Computed values

* cubic Co in #225, atomic Cl adsorbate on the (111)-oriented surface, step-bound Cl* with 2 Co of the edge row in its first shell, 1 Cl* per 7.3 Å of close-packed B step (triangular microfacet), unreconstructed vicinal (332), 11.3 Å terraces: RPBE on rescaled PBEsol geometries magnetic moment of Cl 0.1 μB